crystal	symmetry	system	measured	theory	strong-absorption onset (α = 10 μm⁻¹) [eV]	R at 589 nm [%]	n(589 nm)	imaginary refractive index (589 nm)	n(193 nm)	imaginary refractive index (193 nm)
gamma-trisilicon tetranitride	-	biaxially strained by +3% in the (111) plane	unstrained Si3N4 (amorphous): refractive index = 2.02 (at 633 nm)	TM	5.415	16.70	2.382	0.000	3.147	0.515
Ca2Ga2O5	Ima2	-2.4% uniaxial strain along [010]	-	PBEsol	4.332	12.19	2.073	0.000	2.402	0.756
IO₆ScSi	#149	-	-	MS-B86bl	2.044	33.89	3.682	0.599	1.532	1.694
montroydite (mercury oxide)	-	-1.6% uniaxial strain parallel to [010]	unstrained HgO (montroydite, Pnma): refractive index = 2.5 (at 589 nm)	rev-vdW-DF2	2.437	24.03	2.898	0.251	2.023	1.232
trifluorophosphine	#40	-	-	HLE17	7.061	2.386	1.365	0.000	1.626	0.000
F₆GaHgIn	#149	-	-	r2SCAN	1.977	22.18	2.413	0.868	1.283	0.796
AgBa₂F₂LiTe₂	#115	-	-	HSE06	3.662	16.39	2.361	0.000	1.528	1.749
ordered Mg₂Zn₀.₅Hg₀.₅As₂	#156	-	-	TASK	2.254	33.24	3.700	0.278	1.772	2.616